DFT results

Compound & System & Functional & Remark & Result \\
\hline
a-InGaZnO (In:Ga:Zn = 1:3:6) & metal with a share of the trapped electrons at an O vacancy holding one H (charge -1; with two electrons trapped on metals) & HSE06 ΔSCF on r²SCAN geometries & not checked against measurements; a learned potential made the glass; most sites may ionize in a larger cell; some sites include a lasting rearrangement of the glass; most sites are probably less stable than at charge +1 & 1σ scatter in ΔEB(Zn 2p) over 21 sites where the atom is Zn 0.31 eV \\
a-InGaZnO (In:Ga:Zn = 1:2:1) & metal with a share of the trapped electrons at interstitial H (charge -1; with two electrons trapped on metals) & HSE06 ΔSCF on r²SCAN geometries & not checked against measurements; a learned potential made the glass; some sites may ionize in a larger cell; some sites include a lasting rearrangement of the glass; most sites are probably less stable than at charge +1 & 1σ scatter in ΔEB(Zn 2p) over 10 sites where the atom is Zn 0.33 eV \\